First-principles data

crystal; space group; functional; remark; net magnetic moment [μB/atom]
copper titanate; P-1; r2SCAN+U; -; 0.00
BaSn2O5; Pbam; DFT-r2SCAN; -; 0.00
Sr2ZnSiS5; P2_1; DFT-r2SCAN; -; 0.00
MgNpTiO6; P-31c; DFT-r2SCAN; -; 0.00
ScTi4Co3Pd12; R3m; DFT-PBEsol; the magnetic order is undecided; 0.14
CrVWO6; P-42_1m; r2SCAN+U; -; 0.11
NbV2O6; P-1; r2SCAN+U; the magnetic order is undecided; 0.33
MoMn3Ga2C2; P3m1; DFT-r2SCAN; the magnetic order is undecided; 0.00
Sr2HI2; P-4m2; rev-vdW-DF2; the magnetic order is undecided; 0.20
HgIn2SnAs4; I-42m; r2SCAN+rVV10; -; 0.00
TiCu3P2; P2_1/m; r2SCAN+rVV10; the magnetic order is undecided; 0.00
FeAlW2O6F6; R3; r2SCAN+U+rVV10; -; 0.00